First-principles data

DFT-r2SCAN predicts that Sr2SiN2F2 (P-3m1) (remark: doubtful) has a directionally averaged hole effective mass (harmonic mean) of 4.002 mₑ.